Simulation summary

* FeSSe [P213, no. 198], (001) slab, 11.0 Å thin film: DFT (LDA) E_vac − E_VBM 5.11 eV
* La2MgNbO6 [R-3, no. 148]: SevenNet-0 (machine-learned potential) mean atomic volume 13.1 A^3/atom
* CrFeLaP2 [I-4m2, no. 119]: r2SCAN+rVV10 density of states N(E) averaged over approximately E_F ± 0.4 eV 0.440 states/eV per atom, spin polarisation near the Fermi level -7.31 %, largest atomic spin magnetic moment 1.965 μ_B
* β-CdO4U, (010) slab, 14.1 Å thin film: LDA+SOC γ_surf 0.43 J m⁻²